rev-vdW-DF2 run on elementary step Nb(CO)₃* + * → Nb(CO)₂* + CO* on Si-terminated NbSi₂(101̄2) finished: Nb-C distance in the transition state (breaking bond) = 2.80 Å, magnitude of the transition state's imaginary frequency (rigid slab) = 75 cm-1, net Bader charge on the adsorbate in the transition state = -0.03 e, zero-point correction to the forward barrier = -0.02 eV